Calculations on a Zn atom (with a share of the trapped electrons; neighbours O at 1.98, 2.01 and 2.01 Å; nearest metal Zn at 2.45 Å; 2.57 Å from the defect) at interstitial H (charge -1; as a hydroxyl; nearest metals Zn at 2.3 Å, Zn at 2.5 Å, Zn at 2.6 Å, In at 2.7 Å and Zn at 3.0 Å) in amorphous In-Zn oxide (In:Zn = 1:3) with LAK ΔSCF on r2SCAN geometries (remark: not checked against measurements; a learned potential made the glass; it may ionize in a larger cell; metals trap two of the electrons, and in HSE06 such forms are almost never as stable as charge +1; without the cell's charged background, about 0.2 eV higher per unit of positive charge) yield a Zn 2p core-level binding energy shift relative to the Zn average in the defect-free film of -0.75 eV.

With r2SCAN ΔSCF, we obtain for a random atom in amorphous InGaZnO4 of low density (4.75 g/cm³) (defect-free) (remark: not checked against measurements; a learned potential made the glass) a mean shift in Zn 2p core-electron binding energy (ΔCEBE) across the 4 sites whose first coordination shell is 3 O, measured from the Zn average in the defect-free film of 0.54 eV and a mean shift in Zn 2p core-electron binding energy (ΔCEBE) across the 12 sites whose first coordination shell is 4 O, measured from the Zn average in the defect-free film of -0.19 eV.

With HSE06 ΔSCF, we obtain for a Zn atom (bonded to 5 O at 1.98 to 2.30 Å; 2.7 Å from the defect's centre; 0.2 Å into the amorphous InGaZnO4 from the interface) at an O vacancy with added F (charge +1; 2.1 Å into the amorphous SiO2 from the interface) in a stack of all-amorphous SiO$_2$-on-InGaZnO$_4$ stack (remark: atoms' shifts narrowly missed their lab check; one small model of the interface; includes a wider rearrangement of the stack; atoms move off their sites) a zinc 2p binding energy minus its average over the interior of the amorphous InGaZnO$_4$ lacking the defect of 0.59 eV.

With r2SCAN ΔSCF, we obtain for a Zn atom (neighbours O at 1.90, 2.00, 2.03 and 2.07 Å; nearest metal In at 2.90 Å) in amorphous indium-zinc oxide (1:1 In:Zn) (pristine structure from quench run 4) (remark: not checked against measurements; a learned potential made the glass) a Zn 2p core-level binding energy shift relative to the Zn average in the defect-free film of 0.17 eV.

Calculations on a Zn atom (with a share of the trapped electrons; neighbours O at 1.94, 2.00 and 2.04 Å; nearest metal Zn at 2.46 Å; 4.22 Å from the defect) at interstitial H (charge -1; as a hydroxyl; nearest metals Ga at 2.4 Å, Zn at 2.4 Å, Zn at 2.6 Å, Zn at 2.7 Å and Zn at 2.9 Å) in amorphous 2:1:2 indium-gallium-zinc oxide with r2SCAN ΔSCF (remark: not checked against measurements; a learned potential made the glass; metals trap two of the electrons, and in HSE06 such forms are almost never as stable as charge +1; includes a lasting rearrangement of the glass; without the cell's charged background, about 0.2 eV higher per unit of positive charge) yield a Zn 2p core-level binding energy shift relative to the Zn average in the defect-free film of 0.12 eV.

Calculations on the nearest metal to an H on metal at interstitial H (charge -1) in amorphous In-Ga-Zn oxide (In:Ga:Zn = 4:2:3) with r2SCAN ΔSCF (remark: not checked against measurements; a learned potential made the glass; without the cell's charged background, about 0.2 eV higher per unit of positive charge; some sites include a lasting rearrangement of the glass; most sites probably have a lower form) yield a lower end of the range of Zn 2p binding-energy shifts ΔE$_b$ at 7 Zn sites (zero at the Zn mean of the film without defects) of -0.35 eV, an E$_b$(Zn 2p, highest of 7 Zn sites) − E$_b$(Zn 2p, defect-free film mean) of 0.15 eV, a relative Zn 2p binding energy (Zn mean in the defect-free film set to zero), mean across the 4 sites with 3 O + 1 H coordination of 0.09 eV and a relative Zn 2p binding energy (Zn mean in the defect-free film set to zero), mean across the 3 sites with 4 O + 1 H coordination of -0.19 eV.

Calculations on a zinc vacancy complexed with a sulfur-on-oxygen substitution in ZnO (zinc oxide) (charge 0, atom: Zn with 3 O at 1.97 to 1.98 Å and 1 S at 2.36 Å, 2.0 Å from the defect) with PBEsol ΔSCF on r2SCAN geometries (remark: such values missed their lab check, which had only other elements) yield a Zn 2p BE shift vs. pristine crystal of 0.25 eV.

With r2SCAN ΔSCF, we obtain for a Zn atom (neighbours O at 1.93, 1.97 and 2.00 Å; H at 1.65 Å; nearest metal Zn at 2.94 Å; 1.65 Å from the defect) at an O vacancy holding one H (charge -1; as H on metal; the missing O was bonded to 4 Zn; nearest metals Zn at 1.9 Å, Zn at 2.1 Å, Zn at 2.1 Å, Zn at 2.8 Å and Zn at 3.0 Å) in amorphous 1:1:4 indium-gallium-zinc oxide (remark: not checked against measurements; a learned potential made the glass; it may ionize in a larger cell; metals trap two of the electrons, and in HSE06 such forms are almost never as stable as charge +1; without the cell's charged background, about 0.2 eV higher per unit of positive charge) a Zn 2p core-level binding energy shift relative to the Zn average in the defect-free film of 0.10 eV.